Crystal & Symmetry & System & Theory & Remark & Result \\
\hline
MoP & P-6m2 & - & r²SCAN & - & electronic DOS in a window of about ±0.2 eV centered on the Fermi energy 0.372 states/eV per atom; average band velocity magnitude at E$_{F}$ 6.392 10⁵ m/s; free-carrier plasma energy averaged over all directions 5.489 eV; intraband plasma frequency ω$_{p}$ (E ∥ ab) 5.183 eV; unscreened plasma frequency along c 6.056 eV; direction-averaged resistivity scaling figure of merit (ρ$_{0λ}$) 11.48 10⁻¹⁶ Ω m² \\
cubic Laves phase ZrZn$_{2}$ & - & - & WC & - & electronic DOS in a window of about ±0.2 eV centered on the Fermi energy 1.228 states/eV per atom \\
AlB2-type vanadium diboride & - & - & GGA-PBE & - & electronic DOS in a window of about ±0.2 eV centered on the Fermi energy 0.412 states/eV per atom; average band velocity magnitude at E$_{F}$ 4.837 10⁵ m/s \\
NiAs-type SnCu & - & under 6 GPa pressure & PBEsol+SOC & - & electronic DOS in a window of about ±0.2 eV centered on the Fermi energy 0.290 states/eV per atom; average band velocity magnitude at E$_{F}$ 11.38 10⁵ m/s \\
tetragonal LaC2 & I4/mmm & at 12 GPa & GGA-PBE & - & electronic DOS in a window of about ±0.2 eV centered on the Fermi energy 0.305 states/eV per atom; average band velocity magnitude at E$_{F}$ 7.788 10⁵ m/s \\
C15 LaRh$_{2}$ & Fd$\bar{3}$m, cubic & in the LaPt$_{2}$ lattice & GGA-PBEsol & doubtful & electronic DOS in a window of about ±0.2 eV centered on the Fermi energy 0.557 states/eV per atom \\
TiVC & R3m & - & r2SCAN+SOC & - & electronic DOS in a window of about ±0.2 eV centered on the Fermi energy 0.832 states/eV per atom; average band velocity magnitude at E$_{F}$ 2.842 10⁵ m/s \\
SrCu2Ge2 & I4/mmm & - & LAK & - & electronic DOS in a window of about ±0.2 eV centered on the Fermi energy 0.306 states/eV per atom \\